Calculated properties

Ti2GaAl4Si [Cmmm] by DFT (PBEsol) => formation energy per atom -0.4 eV/atom
Ni3Al2Si [P4/mmm] by r2SCAN meta-GGA => mass per unit volume 6.25 g/cm^3, ΔE vs. competing phases 32 meV per atom, cohesive energy of the solid 4.88 eV/atom, D(EF) 0.32 per eV per atom
rhenium nitride Re3N [No. 194], (0001) slab by r2SCAN meta-GGA => electron work function 5.7 eV
iridium germanide Ir2Ge5 [No. 15], (20-1) slab by r2SCAN meta-GGA => electron work function 4.6 eV